Calculated properties

Q: What does r2SCAN+rVV10 give for C14H13N5O5S [No. 2]?
A: The carbon 2p occupation number per atom is 2.6, the centroid of the occupied C 2p PDOS (E_VBM = 0) is -5.68 eV, the hydrogen 1s occupation number per atom is 0.6, the centroid of the occupied H 1s PDOS (E_VBM = 0) is -6.29 eV, the oxygen 2p occupation number per atom is 4.7 and the centroid of the occupied O 2p PDOS (E_VBM = 0) is -3.89 eV.

Q: What does r2SCAN give for NbNi2Pt6 [No. 12]?
A: The niobium 4d occupation number per atom is 4.1, the band center ε_4d − E_F of occupied Nb states is -3.92 eV, the nickel 3d occupation number per atom is 8.8, the band center ε_3d − E_F of occupied Ni states is -1.87 eV, the platinum 5d occupation number per atom is 8.9 and the band center ε_5d − E_F of occupied Pt states is -3.72 eV.